- TiZrN(010) surface in C2/m, monoclinic, 4.7 Å thick: HSE average DOS within approximately ±0.2 eV of the Fermi level 0.547 states/eV per atom
- moissanite-6H (carborundum), chromium substitutional on silicon (site 3 of 3), site fraction 1/24: optB88-vdW calculated max. energy gap near EF 0.891 eV, calculated highest occupied to lowest unoccupied eigenvalue gap 0.891 eV; vs experimental value: undoped SiC (6H, P63mc): band gap 2.86 eV (298 K, indirect)
- Al2Cu3Ag2 in P3m1, trigonal: PET-OMat-S (machine-learned potential) elastic tensor component C44 37.51 GPa, VRH Poisson's ratio 0.345
- MgHN in Ama2, (110) surface, 7.0 Å film: HSE surface energy γ 1.01 J m-2
- RhSbSe4 in C2/m, monoclinic, two-dimensional (2D) nanosheet, 3 layers thick: r2SCAN+D3(BJ) IP 5.68 eV
- Mg4Bi3 in I-43d: LDA (remark: doubtful: it includes the strain energy of another functional's geometry) formation energy -0.22 eV/atom
- Ni7Pd3Fe2 in Cmmm, orthorhombic: PET-OMat-S (machine-learned potential) S-wave velocity of the polycrystalline material 2.810 km/s, Debye temperature from elastic constants 404.8 K
- Pd3Ba8P in R-3m, rhombohedral, selenium substitutional on phosphorus, site fraction 1/4: GGA-PBEsol average DOS within approximately ±0.4 eV of the Fermi level 0.794 states/eV per atom
- antifluorite CoLi6O4, sulfur substitutional on oxygen, site fraction 1/16: AM05+U total magnetic moment per cell 12 μ_B, max. atomic spin moment ms 2.615 μ_B
- Al4Ga2AsSb5 in Pmm2, orthorhombic, neutral aluminum monovacancy (site 2 of 3), 24-atom supercell, referenced to the pure elements: HSE (remark: doubtful: it includes the strain energy of another functional's geometry) E_form 3.19 eV
- Ag3Au2(001) surface in Immm, orthorhombic, 7.2 Å thick: r²SCAN electron work function 4.13 eV
- NiFeTi4, thin (110)-oriented layer, approx. thickness 8 Å, Cu instead of the outermost Fe: GGA-PBEsol electron work function 4.14 eV
- ZnMgSc6O2 in Fm-3m, cubic: GGA-PBEsol atomic volume 16.8 Å^3/atom
- Co2FeB(010) surface in Pnma, orthorhombic, 9.8 Å thick: PBEsol+DMFT maximum dynamically screened moment of a d shell in the paramagnetic state 1.874 μ_B, largest instantaneous d-shell magnetic moment 2.380 μ_B
- Rh4Mg8Ca in C2/m, monoclinic, neutral magnesium monovacancy (next to 1 Ca, 5 Mg and 4 Rh), 26-atom supercell, referenced to the pure elements: r²SCAN E_form 0.86 eV
- SnZnCoO4 in Imma, orthorhombic, neutral cobalt antisite on the zinc site, 28 atoms per supercell: PBEsol+DMFT maximum dynamically screened moment of a d shell in the paramagnetic state 2.874 μ_B, largest instantaneous d-shell magnetic moment 2.897 μ_B
- TiZr5N6 in P-3m1, trigonal, neutral nitrogen monovacancy (site 2 of 3), 36 atoms per supercell: PBEsol+DMFT maximum dynamically screened moment of a d shell in the paramagnetic state 0.107 μ_B, largest instantaneous d-shell magnetic moment 1.440 μ_B
- Ga4CoRu2Sc(11-20) surface in R-3m, rhombohedral, 8.5 Å thick: r²SCAN electron work function 4.49 eV
- ZrTiO4 (zirconium titanate) in C2/m, monoclinic, (001)-oriented surface, 7.2 Å thick: r²SCAN IP 6.44 eV
- Y5GeTe4 in I4/m: GGA-PBEsol elastic tensor component C33 179.1 GPa, elastic tensor component C44 21.43 GPa, VRH Poisson's ratio 0.279, polycrystalline longitudinal sound velocity 4.281 km/s, S-wave velocity of the polycrystalline material 2.370 km/s, Debye temperature from elastic constants 260.5 K
- Sn3Mg4Sr2Ge in C222, orthorhombic, antimony substitutional on tin (4-fold site), site fraction 1/9: MS-B86bl (remark: doubtful: it includes the strain energy of another functional's geometry) substitutional energy -0.35 eV
- AlNiTi2(100) surface in I4/mmm, tetragonal, 6.2 Å thick: HSE (remark: doubtful: it includes the strain energy of another functional's geometry) surface energy γ 1.96 J m-2
- fergusonite gadolinium orthoniobate: r²SCAN atomic volume 12.7 Å^3/atom
- PdCo4Sc5(110) surface in P4/mmm, tetragonal, 8.7 Å thick: r²SCAN average DOS within approximately ±0.2 eV of the Fermi level 0.843 states/eV per atom